[LDA on r2SCAN+rVV10 geometries] Sc on the Ti site at the 180° ferroelectric domain wall on the (100) plane in tetragonal BaTiO₃, a and b constrained to SrTiO₃ substrate values, total defect charge q = -1, defect at x, y, z = (0.5, 0.5, 0.5) in the non-polar parent phase cell, one per 65 Å² of wall area (remark: not checked against measurements; uncorrected for its images' field, which can attract the wall): binding energy between defect and domain wall, Eb > 0 for attraction = 0.031 eV, absolute difference in defect energy between the two domains = 0.001 eV
[DD-RSH-CAM] Ge4SeS3 [P-1], Ta on Ge's site, an ordered alloy, on the 2i site with 3 S neighbours at a mean 2.44 Å (remark: spin-orbit coupling matters here, and is left out; less sure for a partly filled d or f shell; a charge may not be stable): ε(3+/2+) − Ev = 0.10 eV, Ec − ε(3+/2+) = 1.47 eV, ε(1-/2-) − Ev = 1.47 eV, Ec − ε(1-/2-) = 0.10 eV
[HISS] interstitial hydrogen near the interface of amorphous SiO₂ on (2̄01) β-Ga₂O₃, on the a-SiO₂ side, 5.9 Å from interface 2, bonds: 1 O at charge +1, 1 Si at charge -1 (remark: one site in one model; shallow levels aren't counted; includes a wider rearrangement of the stack; its depth differs with its charge): most stable charge state q with Fermi level at the valence-band maximum of β-Ga₂O₃ = 1 e, ground-state charge q at the n-type limit (EF = CBM) of β-Ga₂O₃ = -1 e
[r2SCAN+rVV10] 0.25 ML O(fcc)/Ir(111)-(2×2), Cl atom (in Cl4Mo; bonded to Mo) of reacted MoCl5 (split into Cl4Mo (on Ir and O) and Cl (on Ir)), coverage 0.98 × 10¹⁴ cm⁻² (remark: other products may be lower): d(Cl–Mo) = 2.31 Å, vertical position with respect to the top non-H surface atom prior to adsorption = 3.3 Å
[LC-ωPBE-D3(BJ)/SMD//B3LYP-D4] Si–N scission by OH⁻(aq) at SiF₂-NH in cyclo-SiF₂NH(SiH₂NH) (Si3N4 cluster model), extra explicit waters: 3, etchant: 1 M, mechanism: associative (remark: this method missed its lab check; the change with temperature is unreliable; ωB97M-V's Si-N barriers are far below those from measured etch rates): base-10 logarithm of the per-bond Eyring rate in s⁻¹ at 80 °C and an etchant concentration of 1 mol L⁻¹ = 5.0
[r²SCAN] HfC [Fm-3m], Zn migration by the vacancy mechanism, on C's site, paired with a vacancy of C (remark: this method missed its lab check): activation energy of diffusion at a fixed vacancy concentration = 3.67 eV
[r2SCAN+rVV10] GaAs(110) + 5.9 Br/nm² (adsorbed on the bare surface), removal of one surface atom as GaBr3(g), simulation cell with a 1.35 nm² cross-section parallel to the surface (remark: not checked against measurements; a rebuilt layer, which a real surface needn't reach; an upper bound): removal energy at the easiest site found, with any ligands taken from the surface = 3.90 eV
[HSE06] GaP, tin incorporated on the phosphorus sublattice, total magnetic moment 1 μB for q = 0 and 0 μB for q = -1: ε(0/1-) − Ev = 0.56 eV, Ec − ε(0/1-) = 1.70 eV
[PBEsol on r2SCAN geometries] Ti₃AlC(001)/a-HfO₂/Ti₃AlC(001) stack, C on O's site (0.4 Å outside the electrode's outer plane; nearest its centre are C at 0.0 Å, Ti at 2.1 Å and Al at 2.1 Å) in a stack (remark: atoms' shifts narrowly missed their lab check; one small model of the interface; includes a wider rearrangement of the stack; atoms move off their sites; the stack's own moments are left out): defect-induced Ti 2p XPS binding energy shift in the initial-state approximation for the one atom of the lower-valued of 2 types located 2.1 Å from the center of the defect = -0.05 eV, initial-state ΔBE(Ti 2p) due to the defect (single atom, higher ΔBE of 2 site types 2.1 Å from defect center) = 0.04 eV, defect-induced Al 2p BE shift in the initial-state approximation (one atom, 2.1 Å from the defect center) = -0.42 eV, defect-induced Al 2p BE shift in the initial-state approximation (one atom, 2.2 Å from the defect center) = -0.01 eV, defect-induced Ti 2p BE shift in the initial-state approximation (one atom, 2.2 Å from the defect center) = -0.02 eV, defect-induced Hf 4f BE shift in the initial-state approximation (one atom, 2.3 Å from the defect center) = -0.02 eV
[r²SCAN] WC [P-6m2], WC-type structure, in biaxial tension in (11-20), equal strains in the plane, free along its normal (remark: past the first instability in r2SCAN): change in volume when biaxially strained by 12% = 20.2 %, change in volume when biaxially strained by 14% = 23.9 %, change in volume when biaxially strained by 16% = 27.5 %, change in volume when biaxially strained by 18% = 30.8 %
[r2SCAN+rVV10] (2,4-dimethylpentadienyl)(ethylcyclopentadienyl)ruthenium adsorbed on bare RuAl(110), coverage 1.00 per nm², intact (remark: partly dissociated, with a bond stretched by over 18%): E_def(surface) = 0.74 eV, distortion energy of the adsorbate, E_dist,ads = 5.99 eV, E_int between the deformed adsorbate and surface = -9.66 eV
[r²SCAN] In₂O₃ [Ia3̄, No. 206], C-type structure, [111̄] shear on the (011) plane, all other stress components zero (remark: on a coarse k-mesh that may miss the band edges): Eg at the highest stress reached with r2SCAN = 1.13 eV
[PBEsol on HSE06 geometries] monoclinic ZrO2 [P21/c], Tc on Zr's site, charge -3, spin 1, about C1 symmetry, nucleus: Zr with 7 O at 2.13 to 2.30 Å and 1 Tc at 2.71 Å, 2.71 Å from the atom with the most spin (remark: hardly checked against measurements for such a metal; this charge is never the stable one; the ground state is unsure; the isotropic part is numerically unsure by about 3 MHz; the isotropic part lacks core polarization): a_iso(⁹¹Zr) = -1.53 MHz
[HSE06-D3(BJ)//r2SCAN+rVV10] silicon (100) surface in the 2×1 reconstruction with one hydrogen atom at each end of every dimer, etch step (*Si)2(*SiH)SiF + HF(g) + H2O(g) → (*Si)2SiF2 + *SiH2 + H2O(g) (HF breaking the Si-Si dimer bond, with H2O as the proton's relay; biaxially strained by +2%), computational cell spanning 1.23 nm² in the surface plane (remark: r2SCAN+rVV10 missed its lab check on barriers; a higher saddle may lie on the way; the saddle covers only part of the step): ΔE‡ relative to the adsorbed reactants = 1.14 eV
[rev-vdW-DF2] sliding parallel WSi₂N₄ bilayer, from AbBcBbA BcCaCcB to AbBcBbA CaAbAaC stacking, anion sites in capitals, lowest plane first, at a biaxial strain of -4% (remark: not checked against measurements): fixed lattice constant (a = (1 + ε)a_monolayer at the applied strain ε) = 2.793 Å, change in the electrostatic potential step (top vacuum minus bottom vacuum) = -174.9 mV, switchable out-of-plane polarization P_2D (half the absolute change in dipole per area) = 0.774 pC/m, max. interlayer shear stress = 388 MPa, 2D stiffness coefficient C11 of a single layer = 703.6 N/m, 2D stiffness coefficient C12 of a single layer = 234.7 N/m
[HSE06 on r2SCAN geometries] amorphous In-Ga-O with In:Ga = 1:1, O atom (bonded to 1 In and 2 Ga; 3.15 Å from the defect) at an O vacancy (charge +2; the missing O was bonded to 2 In and 1 Ga; nearest metals In at 2.1 Å, In at 2.7 Å, Ga at 3.0 Å, Ga at 3.0 Å and Ga at 3.2 Å) (remark: such values missed their lab check; a learned potential made the glass; includes a lasting rearrangement of the glass): ¹⁷O QCC (C_Q) = -5.11 MHz
[rev-vdW-DF2] CH3C(CH3)NH adsorbed on Hf/N-terminated HfN(100) (remark: this method missed its lab check): adsorption energy E_ads (negative = bound) = -1.78 eV, formation energy w.r.t. CH₄(g) + NH₃(g) + H₂(g) = 1.35 eV
[HSE06] β-Ga₂O₃ [C2/m, No. 12], bismuth incorporated on the gallium sublattice, charge +1, spin 1/2, on the Ga site with 6 O at a mean 2.00 Å, about Cs symmetry, nucleus: O with 2 Ga at 1.86 to 1.97 Å and 1 Bi at 2.14 Å, 2.14 Å from the atom with the most spin, mean of 2 alike: ¹⁷O A-tensor eigenvalue of smallest magnitude = -39.7 MHz, ¹⁷O A-tensor eigenvalue of intermediate magnitude = -40.1 MHz, principal component of A(¹⁷O) with the largest absolute value = -121 MHz, core spin-polarisation contribution to A_iso(¹⁷O) = 22.3 MHz
[a mean-field microkinetic model on RPBE//rev-vdW-DF2 (worse than guessing on published processes)] thermally activated (plasma-free) ALD of Ti₅Si₃ on Ti₅Si₃(0001) exposing both Si and Ti, half-cycles in the order TiCl₄, SiH₂Cl₂, doses: 10 Pa for 2 s then 100 Pa for 10 s, with 5 s purges (remark: this model missed its lab check; some by-products' volatility is assumed; etching; that may be false, as this functional puts deposition too far uphill; the amount may depend on the film's assumed reach): net per-cycle Si growth at 200 °C = -5.6 atoms/nm², net per-cycle Ti growth at 200 °C = -9.4 atoms/nm², net per-cycle Si growth at 300 °C = -5.6 atoms/nm², net per-cycle Ti growth at 300 °C = -9.4 atoms/nm², net per-cycle Si growth at 400 °C = -5.6 atoms/nm², net per-cycle Ti growth at 400 °C = -9.4 atoms/nm²
[r2SCAN+rVV10//rev-vdW-DF2] decomposition of surface-bound Si₂H₆ to surface-bound SiH₃SiH₂ and H on Ru(0001) with 5.9 coadsorbed Cl atoms per nm², 1.02 nm² of surface per periodic cell (remark: the same calculation in rev-vdW-DF2 missed its lab check on clean surfaces' barriers; an adsorbate has partly split; it may split as it lands): energy barrier for the surface reaction from the adsorbed initial state = 0.06 eV
[r²SCAN] S_Si substitution at the coincidence-site-lattice interface between tetragonal MoSi₂(110) and β-Si₃N₄(0001), solute occupying an Si site 3.4 Å from the interface plane, one per 0.53 nm², surface cells matched 3:1, rotated by 29.9°, Si₃N₄ strained 3.1% and 2.8% (remark: not checked against measurements; an idealized interface, with no sites tried inside the Si3N4): ΔE_seg from a substitutional site in bulk MoSi₂ (negative = attractive) = -1.46 eV
[RPBE//rev-vdW-DF2] additional adsorbed I atom on PtSi(011) (setting b < a < c) with Si termination and a precoverage of 6.3 I per nm², 1.58 nm² of surface per periodic cell (remark: the same calculation in rev-vdW-DF2 missed its lab check on clean surfaces; the surface itself rearranges): adsorption energy E_ads (negative = bound) = -0.38 eV, change in adsorbate binding energy from the clean surface (positive = weakened, negative = strengthened) = 1.94 eV
[PBEsol ΔSCF on r2SCAN+rVV10 geometries] adsorbate-free W (110) facet, C atom (bonded to H and 2 C, and to W of the surface; C-C 1.49 to 1.50 Å, C-surface W 2.36 Å) of intact adsorbed RuCp2, coverage 0.88 × 10¹⁴ cm⁻² (remark: not checked against measurements; partly dissociated, with a bond stretched by over 18%): C 1s core-level shift relative to C bonded to H, 2 C and Ru in gas-phase RuCp2 (adsorbate-free surface's work function added) = -0.87 eV
[r2SCAN+rVV10//rev-vdW-DF2] Al(CH₂CHCH₂)(N(CH₃)₂) on Ni₂Al₃(101̄1) terminated by aluminum (remark: the same calculation in rev-vdW-DF2 missed its lab check): ΔE_form (ref. Al(s), CH₄(g), NH₃(g), H₂(g)) = 2.75 eV
[HSE06 (partly with r2SCAN force constants) + T-matrix] 3C-SiC [F4̄3m, No. 216], scandium incorporated on the carbon sublattice, relaxed off-site Sc, interstitial–vacancy-like configuration, defect charge +3 (remark: not checked against measurements; the defect's scattering is probably a little low; a charged defect's resonance can depend on the cell's size; from a small supercell, whose images affect the defect strongly; rough, as an atom is too loosely held to be harmonic): first (lowest) phonon-scattering resonance frequency, from phase shifts, whether sharp or broad = 1.3 THz
[r²SCAN] m-HfO₂, silicon incorporated on the hafnium sublattice next to carbon incorporated on the oxygen sublattice, O site in a shell of 4 Hf, mean radius 2.20 Å, charge states -1 and -2 with net moments of 1 μB and 0 μB respectively (remark: one charge is never the lowest (negative U); such values missed their lab check): luminescence band width at 0 K for capture of an electron by the defect with charge -1 = 0.50 eV
[r2SCAN+rVV10] amorphous SiO_x (x = 1.75) in a supercell of composition Si₄₀O₇₀, one N2 molecule, at one cell's bottleneck, in a ring of 7 Si and 7 O atoms, centred 1.96 Å from the nearest atom of the undisturbed glass, closest contact N to O 2.54 Å, at the transition state (remark: the glass is a bond-switching model): total Bader charge of the molecule = -0.02 e, separation of the bonded atoms in the molecule = 1.113 Å, maximum host-atom displacement = 0.62 Å, strain energy E_strain of the host glass = 0.57 eV
[r2SCAN+rVV10 on rescaled rev-vdW-DF2 geometries] Ni_Mo in the outermost atomic layer of Mo(100) (remark: the same calculation in rev-vdW-DF2 missed its lab check on pure metals): energy change on replacing one Mo with Ni (solid Mo and ferromagnetic solid Ni reservoirs) = -0.58 eV
[r2SCAN+rVV10] a free-standing (110) film of 6 cation layers cut from tetragonal (P42/nmc) Hf0.5Zr0.5O2, indexed on a 3.6 × 3.6 × 5.2 Å cell, Hf and Zr in alternate planes, with 1 HF taken up on each face per 26 Å² cell (remark: not checked against measurements; it may have no barrier to the lower form; only metastable): energy relative to the most stable structure found for this film = 167 meV per cation
[r²SCAN] V_O–F complex near the a-Al₂O₃/β-Ga₂O₃(2̄01) interface, 3.1 Å into the a-Al₂O₃ from interface 1 (remark: one site in one model; a lower structure may be missing; not checked against measurements): binding energy (positive if bound) relative to interstitial F 5.2 Å into the amorphous Al2O3 (Fermi level at the VBM of β-Ga2O3) = 2.66 eV, binding energy (positive if bound) relative to interstitial F 5.2 Å into the amorphous Al2O3 (Fermi level at mid-gap of β-Ga2O3) = 2.66 eV, binding energy (positive if bound) relative to interstitial F 5.2 Å into the amorphous Al2O3 (Fermi level at the CBM of β-Ga2O3) = 2.66 eV
[HSE06 ΔSCF on r2SCAN+rVV10 geometries] dried amorphous SiO₂ substrate with exposed, strained silicon sites and 1.4 × 10¹⁴ free OH groups per cm², Zr atom (bonded to 3 N and 5 C, and to O of the surface) of intact adsorbed ZrCp(NMe2)3, coverage 0.69 × 10¹⁴ cm⁻² (remark: its lab check passed, but had no case like this; one small patch, and a learned potential made the glass; the surface is metastable, as it has a lower form; partly dissociated, with a bond stretched by over 18%; its calibration, in a metal, may not carry over; at best metastable, as a reacted form is lower; less sure for a transition metal in a compound): binding energy Eb of the zirconium 3d5/2 level with respect to the vacuum level of the surface without adsorbates (calibrated to one measured line) = 187.52 eV
[a mean-field microkinetic model on optB88-vdW//rev-vdW-DF2 (worse than guessing on published processes)] Cu grown on Cu(111) by thermal [Cu(Me-amd)]2/HCOOH ALD, doses: 10 Pa for 2 s then 100 Pa for 10 s, with 5 s purges, Me-amd: N,N'-dimethylacetamidinate (remark: this model missed its lab check; the precursor already loosens a ligand as it lands; the model has no sink for the precursor's carbon, so any that stays limits growth; self-limited growth): net per-cycle Cu growth at 100 °C = 3.2 atoms/nm²